Computed values

Formula	Symmetry	Case	Method	Remark	Result
RbAlPH	P63mc	-	DFT (PBEsol)	-	frequency of the lowest Γ-point optical mode (negative values denote imaginary frequencies) 62.76 1/cm; one-third of the trace of the high-frequency dielectric tensor 5.546; static refractive index n(0) averaged over directions 2.355; linear birefringence (e-ray index minus o-ray index) -0.366
potassium palladium platinum hydride (K₄PdPtH₄)	Cmmm, #65	-	DFT (r2SCAN)	doubtful	hole eff. mass (directional harmonic avg.) 1.036 m₀
BaSrTiTe₂Se₂	P2₁, #4	-	optB88-vdW	-	ΔEf -1.56 eV/atom
magnesium cadmium zinc telluride (Mg₂CdZnTe₄)	P-4m2, #115	+3% biaxial strain in the (110) plane, other dimensions held	DFT (PBEsol)	-	frequency of the lowest Γ-point optical mode (negative values denote imaginary frequencies) 36.63 1/cm